Simulation summary

We ran r2SCAN on Al2CS (space group C222) and found that its density is 2.68 g/cm³, its energy above competing phases is 28 meV/atom and its cohesive energy is 5.14 eV/atom.

When β-YF3 is calculated with r2SCAN, the density is 5.06 g/cm³, the energy above competing phases is -1051 meV/atom and the cohesive energy is 6.18 eV/atom. When it is measured, the density is 5.069 g/cm³ and the cohesive energy is 6.14 eV per atom (heats of formation).

When MgCdTe2 (space group I-42d) is calculated with r2SCAN+rVV10, the density is 4.79 g/cm³, the energy above competing phases is 3 meV/atom and the cohesive energy is 2.81 eV/atom.

When BaLaCuTiO6 (space group P4/mmm) is calculated with r2SCAN+U, the density is 6.56 g/cm³, the energy above competing phases is 16 meV/atom and the states at Fermi level is 0.05 per eV per atom.

When Ni16Ge15Bi (space group Pm) is calculated with r2SCAN, the density is 8.47 g/cm³, the energy above competing phases is 40 meV/atom, the cohesive energy is 4.43 eV/atom and the states at Fermi level is 0.35 per eV per atom.

When KSm3Ni2Cu6Si6As2 (space group P-4m2) is calculated with r2SCAN, the density is 6.39 g/cm³, the energy above competing phases is 71 meV/atom and the states at Fermi level is 0.35 per eV per atom.

We ran r2SCAN on Ba3Au2Se2 (space group I2_13) and found that its density is 6.95 g/cm³, its energy above competing phases is 182 meV/atom and its cohesive energy is 4.10 eV/atom.

We ran r2SCAN on Mo2Al3Si (space group C2) and found that its density is 5.69 g/cm³, its energy above competing phases is 83 meV/atom, its cohesive energy is 4.76 eV/atom and its states at Fermi level is 0.34 per eV per atom.

When LiHf2ZrOs2Ir3Al2Si (space group Imm2) is calculated with r2SCAN, the density is 13.57 g/cm³ and the cohesive energy is 6.61 eV/atom.

When Nb3Ga2 (space group P4/mbm) is calculated with r2SCAN, the density is 8.30 g/cm³, the energy above competing phases is -34 meV/atom, the cohesive energy is 5.44 eV/atom and the states at Fermi level is 0.37 per eV per atom.

We ran r2SCAN on Zr5N6 (space group C2/m) and found that its density is 6.26 g/cm³, its energy above competing phases is 16 meV/atom, its cohesive energy is 7.04 eV/atom and its states at Fermi level is 0.32 per eV per atom.

We ran r2SCAN+U on CaMnHfO4 (space group Pmc2_1) and found that its density is 6.61 g/cm³ and its energy above competing phases is 75 meV/atom.

When La3NTe3 (space group I4_132) is calculated with r2SCAN, the density is 6.02 g/cm³, the energy above competing phases is 409 meV/atom and the cohesive energy is 4.84 eV/atom.

When Cs2Y6Ge5Se7 (space group P1) is calculated with r2SCAN, the density is 4.80 g/cm³, the energy above competing phases is 177 meV/atom, the cohesive energy is 4.57 eV/atom and the states at Fermi level is 0.13 per eV per atom.

We ran r2SCAN on ordered In0.5Al1.5Te3 (space group P3_1) and found that its density is 4.71 g/cm³, its energy above competing phases is 12 meV/atom and its cohesive energy is 3.20 eV/atom.

We ran r2SCAN+rVV10 on KBiTe2 (space group R-3m) and found that its density is 5.75 g/cm³, its energy above competing phases is -60 meV/atom and its cohesive energy is 2.85 eV/atom.

We ran vdW-DF3-opt2 on In3Ta2S4 (space group R-3m) and found that its density is 7.16 g/cm³, its energy above competing phases is 1 meV/atom and its states at Fermi level is 0.33 per eV per atom.

When NiPt3Si4 (space group Pm) is calculated with r2SCAN, the density is 10.95 g/cm³, the energy above competing phases is 4 meV/atom and the states at Fermi level is 0.25 per eV per atom.

We ran r2SCAN+rVV10 on SrAl2Te4 (space group I422) and found that its density is 4.69 g/cm³, its energy above competing phases is 13 meV/atom and its cohesive energy is 3.76 eV/atom.

We ran rev-vdW-DF2 on TiTaSe4 (space group P2/m) and found that its density is 6.93 g/cm³, its energy above competing phases is 1 meV/atom and its states at Fermi level is 0.42 per eV per atom.

We ran r2SCAN on Rb7Bi6ScHf2O18 (space group P-31m) and found that its density is 5.98 g/cm³, its energy above competing phases is 82 meV/atom and its cohesive energy is 4.53 eV/atom.

When Mg2GaF7 (space group P4_2/mnm) is calculated with r2SCAN, the density is 3.70 g/cm³, the energy above competing phases is 26 meV/atom and the cohesive energy is 4.68 eV/atom.

When Li2InBS3 (space group Pnma) is calculated with r2SCAN+rVV10, the density is 2.94 g/cm³, the energy above competing phases is 184 meV/atom and the cohesive energy is 3.93 eV/atom.

When LaSc2O4 (space group Cmcm) is calculated with r2SCAN, the density is 5.43 g/cm³, the energy above competing phases is 73 meV/atom and the states at Fermi level is 0.20 per eV per atom.